First-principles data

ZrSnS2Se2 in Cm, neutral Sn-on-Zr antisite (site 2 of 2), 24-atom cell, from the pure elements by DFT (r2SCAN) => formation energy 3.60 eV